When a two-dimensional structure of MoVS3Se [Pm, #6] (2-layer-thick film) is calculated with r²SCAN+D3(BJ)-ATM, the cleaving energy is 0.35 J/m².
We ran HISS on titanite-type CaGe2O5 [C2/c] and found that its computed max. energy gap near E_F is 5.948 eV and its computed HOMO-LUMO gap is 5.948 eV.
We ran DFT (r2SCAN) on Ti3MoCo2Si3 (010) [Amm2, #38] (film 5.4 angstroms in thickness) and found that its electron work function is 3.88 eV.
We ran DFT (r2SCAN) on Na substituting for Ba in cubic perovskite BaMoO3 [Pm-3m] (25% Na) and found that its a is 3.999 Å, its mean dopant–neighbour distance over the 12 closest atoms is 2.827 Å and its volume change per atom is -2.900 %.
When the (11-20) surface of Y2PTe [R-3m] (6.1 Å film) is calculated with DFT-LDA, the electron work function is 3.65 eV.
When Ba4Bi2S [I4/mmm, #139] is calculated with hybrid DFT (HSE06), the mean atomic volume is 44.8 A^3/atom.
When a (001) film of Mg6Pt5Ag (about 14 Å thick ({101} on the underlying tetragonal axes)) is calculated with DFT (r2SCAN), the N(E) within ~0.2 eV of E_F is 0.269 states/eV per atom.
We ran DFT (PBEsol) on Mg4SnTe2Se3 [Cm, #8] (remark: doubtful: the cell and its end members may not have kept one structure) and found that its ΔH_mix relative to Mg4SnTe5 (Imm2) and Mg4SnSe5 (Imm2) is -4.914 meV/atom.
We ran OFR2 on Zr4GaB [P4/mcc, #124] (remark: doubtful: it includes the strain energy of another functional's geometry) and found that its formation energy is -0.42 eV per atom.
We ran r²SCAN+rVV10 on ordered W0.25Mo0.75S0.5Te1.5 [Imm2, #44] and found that its a is 3.439 Å, its length of lattice vector b is 28.25 Å and its unit cell dimension c is 5.934 Å.
When As substituting for Si in Ta2Ni2GeSi [Pmc21] (1 in 4) is calculated with DFT (r2SCAN), the a is 3.702 Å, the length of lattice vector b is 7.113 Å, the unit cell dimension c is 6.245 Å, the mean dopant–neighbour distance over the 9 closest atoms is 2.538 Å and the volume change per atom is 0.652 %.
We ran DFT (r2SCAN) on a Hf-for-Ti substitution (Hf_Ti) in TiPdGe [P-62m, #189] (Hf doping level: 11.1%) and found that its a is 6.614 Å, its unit cell dimension c is 3.735 Å, its mean dopant–neighbour distance over the 11 closest atoms is 2.881 Å and its volume change per atom is 0.909 %.
We ran r²SCAN+SOC on Hf5CN4 (110) [C2/m, #12] (film 6.0 angstroms in thickness) (remark: doubtful: it includes the strain energy of another functional's geometry) and found that its E_surf is 2.83 J/m².
When In substituting for Au (site 3 of 3) in Sr2Au4Ga3Al [C222] (1 in 12) is calculated with r²SCAN+SOC, the N(E) within ~0.4 eV of E_F is 0.394 states/eV per atom.
When Br substituting for Te in TaMo3Se7Te [P3m1] (1 in 4) is calculated with DFT (r2SCAN) (remark: doubtful: the cells may differ in a second way, such as a distortion that only some of them made, so their differences needn't come from the stated change), the N(E) within ~0.4 eV of E_F is 0.250 states/eV per atom.
We ran DFT (r2SCAN) on Zr4Al [I4/m, #87] and found that its N(E) within ~0.2 eV of E_F is 1.190 states/eV per atom.